DFT results

[r2SCAN+rVV10] Ti2FeIr in Fm-3m, neutral iridium monovacancy (VIr), 32-atom host supercell, chemical potentials taken from the elemental phases (remark: doubtful: it includes the strain energy of another functional's geometry): formation energy E_f = 3.60 eV
[PBEsol] FeCo4, (0001)-oriented film, ~8 Å thick ({111} of the parent cubic lattice), outermost Co replaced by Pt: average nearest-neighbour interatomic distance = 2.331 angstrom, separation of the outermost nuclei along the surface normal = 7.318 angstrom, minimum distance d_min from a substitution site to any atom in the rest of the slab = 2.485 angstrom
[PBEsol] barium magnesium fluoride(010) surface in Cmcm, 7.2 Å thick film: specific surface energy = 0.27 J/m2
[PBEsol] Ca2Pd2Bi, (100)-oriented film, ~8 Å thick, indexed on the ordered crystal's axes, outermost Ca replaced by Sr: average nearest-neighbour interatomic distance = 2.867 angstrom, separation of the outermost nuclei along the surface normal = 6.580 angstrom, minimum distance d_min from a substitution site to any atom in the rest of the slab = 3.004 angstrom
[r2SCAN] tetragonal barium molybdate, nickel on the molybdenum site (NiMo), 1/4 substitution: substitution energy E_sub = 10.28 eV
[r2SCAN] cubic barium zirconate in Pm-3m, silicon on the oxygen site (SiO), dopant: Si, 16.7%: average distance from the dopant site to its 2 nearest neighbors = 2.696 angstrom, per-atom volume change ΔV/V0 = 13.78 %
[DD-RSH-CAM] delafossite LaCuO2, lithium on the copper site (LiCu), 1/8 substitution (remark: doubtful: the k-points may have missed a band edge, or a crossing of bands): computed widest gap in the density of states around EF = 4.949 eV, computed energy of the lowest unoccupied state relative to the highest occupied state = 4.949 eV
[HSEsol] Ti3Ru in Immm: computed energy gap = 0.00 eV
[r2SCAN] Pt3Pd2 in I4/mmm: electronic density of states near the Fermi level (within about 0.2 eV) = 1.796 states/eV per atom
[HSE06] Ti2BN(100) surface in Cmcm, 6.2 Å thick film: work function Φ = 3.67 eV
[LAK] RbScHgBr6 in P312, neutral hydrogen interstitial (H_{i}), 27-atom simulation cell (remark: doubtful: a missing or small moment may come from starting with too little spin, or none): computed widest gap in the density of states around EF = 2.028 eV, computed energy of the lowest unoccupied state relative to the highest occupied state = 0.000 eV
[Stillinger-Weber (force field)] Cd2SeS in P-4m2: E_mix (ref. CdS and CdSe, both F-43m) = 5.056 meV/atom
[v2-sregTM] Ga4N2PSb in Pmm2, neutral gallium-on-phosphorus antisite defect (GaP), 32-atom simulation cell: electronic density of states near the Fermi level (within about 0.4 eV) = 0.144 states/eV per atom
[GFN1-xTB (tight binding)] Ge3C2 in Imm2: electronic density of states near the Fermi level (within about 0.4 eV) = 0.017 states/eV per atom
[r2SCAN] Hf4CuP in P4/mcc: electronic density of states near the Fermi level (within about 0.4 eV) = 0.767 states/eV per atom
[PBEsol] TaMoN in P4/nmm, sodium on the tantalum site (NaTa), 1/8 substitution: substitution energy E_sub = 2.09 eV
[PBEsol] Ir2Rh in P4/mmm: computed energy gap = 0.00 eV
[PBEsol] SrCa2Al in P4/mmm, neutral Sr vacancy, 32-atom cell: electronic density of states near the Fermi level (within about 0.4 eV) = 0.978 states/eV per atom
[r2SCAN] CoAg3Al3(11-20) surface in R3m, 4.3 Å thick film: separation of the film's two opposite outermost atomic planes = 2.872 angstrom, shortest interatomic distance d_min = 2.162 angstrom
[AM05] Rh2Al5 in P6_3/mmc, platinum on the rhodium site (PtRh) (9-fold site), 1/8 substitution (remark: doubtful: it includes the strain energy of another functional's geometry): substitution energy E_sub = 0.07 eV
[HSE06] Ru2CoNi(11-20) surface in R-3m, 6.5 Å thick film: computed energy gap = 0.00 eV
[PET-OMat-S (machine-learned potential)] ScCoNiGe2(100) surface in I-4m2, 3.8 Å thick film: specific surface energy = 1.35 J/m2
[HSE06] Ge3Si in P21/m, (100) surface, 13.7 Å film, hydrogen-capped: E_vac − E_CBM = 3.42 eV
[r2SCAN] AgCd2AlS4 in I-42m, (100) surface, 8.6 Å film: E_vac − E_CBM = 4.73 eV